- Ti(AsO4)F (C2/c): r²SCAN calculated band gap Eg 3.3 eV
- CsPbInCl6 (P312): HSE calculated band gap Eg 4.5 eV